compound, space group, system, theory, remark, result
adsorbate-free Mo (110) facet, -, "intact adsorbed HfCp2Me2, adsorbate coverage of 0.89 per nm²", r2SCAN on r2SCAN+rVV10 geometries, "partly dissociated, with a bond stretched by over 18%; at best metastable, as a reacted form is lower", work function Φ of the adsorbate/substrate system 3.22 eV
wurtzite GaN, P63mc, "B on Ga's site next to a vacancy of Ga, net spin 2 μB at charge -1 and 1 μB at charge -2", DD-r2SCAN, such values missed their lab check, "Franck–Condon energy EFC in final charge state -1, from the ground-state geometry of initial charge state -2 0.59 eV; dimensionless Huang–Rhys coupling constant S for the defect relaxing in charge state -1 from its charge -2 geometry 14; effective harmonic phonon energy of the q = -1 potential energy curve in the -1/-2 configuration coordinate diagram 37 meV; Franck–Condon energy EFC in final charge state -2, from the ground-state geometry of initial charge state -1 0.66 eV; dimensionless Huang–Rhys coupling constant S for the defect relaxing in charge state -2 from its charge -1 geometry 14; effective harmonic phonon energy of the q = -2 potential energy curve in the -1/-2 configuration coordinate diagram 40 meV"